DFT results

Within r²SCAN+rVV10, orthorhombic CsAgCu2Br4 [I222] is found to have a n(Br 4p) per atom summed over filled states of 5.6 and an occupied Br 4p band center relative to the valence band maximum of -3.23 eV.

orthorhombic La5Rh2Pt2 [Cmce] was studied in DFT-r2SCAN, where its enthalpy of formation equals -0.9 eV per atom.